Computed values

Formula; Space group; System; Functional; Remark; CBM depth below vacuum [eV]
(100)-oriented Cl6HgMnRb2 surface; Fm-3m, #225; d_slab = 10.8 Å; LDA; not the ground state; 5.10
Hf3PtSe8; C2/m, #12; 2D sheet, 1L nanosheet; N12; -; 4.47
(11-20)-oriented BeCd4SSe4 surface; R3m, #160; d_slab = 8.2 Å; r2SCAN+D3(BJ); -; 4.03
(100)-oriented Al2AsGaSb2 surface; I-4m2, #119; d_slab = 4.2 Å; PBEsol; -; 3.83